hexagonal BaGa12O19 (barium hexagallate) (P6_3mc), at 300 kelvin by r²SCAN -> κ_L along a 3.8 W/m·K, b-axis lattice thermal conductivity 3.8 W/m·K, c-axis phonon thermal conductivity k_ph 3.2 W/m·K
monoclinic Ba1 Hf1 O6 Sr1 Zr1 (P2_1), at 300 kelvin by r²SCAN -> κ_L 2.0 W/m·K, lattice thermal conductivity κ_l in the absence of isotopic disorder 2.0 W/m·K, lattice thermal conductivity including grain-boundary scattering (100 nm grains) 1.9 W/m·K, phononic thermal diffusivity 0.83 mm²/s, C_V per unit volume 2.41 MJ/(m³ K), heat-capacity-weighted anharmonic linewidth-to-frequency ratio in percent 4.9